DFT results

We ran r2SCAN on r2SCAN+rVV10 geometries on a surface W atom (bonded to 10 W, and to N of the adsorbate; level with the adsorbate-free surface's top heavy atom) beside reacted NF3 (split into N (on W) and 3 × F (on W)) on adsorbate-free W (110) facet (0.88 nm⁻² coverage) (remark: other products may be lower) and found that its ground-state partial charge on W from Bader analysis is 0.46 e and its W Bader charge (core-hole state, incl. hole charge) is -0.09 e.